the cobalt beryllium silicide Co3BeSi2 (space group Cmmm, no. 65) was studied in r2SCAN, where its net magnetic moment μ equals 0.2 Bohr magnetons per atom.